formula, space group, system, method, remark, log10 of the vacancy-to-host-atom ratio at which half of the argon is trapped at 100 °C, log10 of the vacancy-to-host-atom ratio at which half of the argon is trapped at 400 °C, log10 of the vacancy-to-host-atom ratio at which half of the argon is trapped at 800 °C
TiSi2, Fddd, V_Ti–Ar complex, PBEsol on rescaled r2SCAN geometries, "not checked against measurements; the small cell strains the interstitial, raising its energy", -45.8, -25.8, -16.4
W, Im-3m, one argon atom captured by a single vacancy, RPBE on rescaled r2SCAN geometries, "not checked against measurements; the small cell strains the interstitial, raising its energy", -117.9, -65.6, -41.4
Ti2AlC, P63/mmc, V_Al–Ar complex, RPBE on rescaled r2SCAN geometries, not checked against measurements, -49.5, -28.0, -18.1